Simulation summary

LDA predicts that PdPTe in Cm (+2% uniaxial strain along [100]) has a cell length a of 7.045 angstrom, a cell length b of 3.605 angstrom, a unit-cell parameter c of 4.569 angstrom, a ρ of 7.599 g/cm3, a ⟨dNN⟩ of 2.472 angstrom and a min. Te–1NN distance of 2.636 angstrom. PBE gives MgLaYO4 in I4mm a ρ of 5.753 g/cm3, a ⟨dNN⟩ of 2.080 angstrom, a cell length a of 3.867 angstrom, a unit-cell parameter c of 12.20 angstrom and a mean distance d_avg of the 5 nearest atoms from the Y site of 2.420 angstrom. MACE-MPA-0 (machine-learned potential) gives Hf2ZrTiN4 in P2/m (remark: without LO-TO splitting) a highest optical phonon frequency at Γ of 538 cm⁻¹. PBEsol predicts that ScTaO4 in P-4m2 (remark: doubtful) has a conduction-band effective mass of 0.64 m₀.